Calculated properties

crystal & space group & functional & result & observed \\
\hline
mercury scandium fluoride Hg$_{4}$ScF$_{5}$ & Cmmm, no. 65 & rev-vdW-DF2 & net magnetization 0.0 μB/atom & - \\
intermetallic LiMgIn & P6$_{3}$/mmc, no. 194 & GGA-PBEsol & formation energy per atom -0.2 eV per atom & - \\
Sr2H2ICl & P4mm & r²SCAN & net magnetization 0.0 μB/atom & - \\
indium phosphide InP & - & r²SCAN & formation energy per atom -0.4 eV per atom & formation enthalpy -88.7 kJ/mol (298 K) \\
thallium cadmium fluoride TlCdF$_{3}$ & Pm$\bar{3}$m, no. 221 & HSE06 & net magnetization 0.0 μB/atom & - \\
Hf2AlC MAX phase & P63/mmc & r²SCAN & volume per atom 17 Å³ per atom & - \\
potassium silver magnesium telluride KAgMgTe$_{2}$ & P3m1, no. 156 & r2SCAN+rVV10 & volume per atom 31 Å³ per atom & - \\
K2PtCl4 (potassium chloroplatinite) & P4/mmm & HSE06 & computed energy gap 3.4 eV & - \\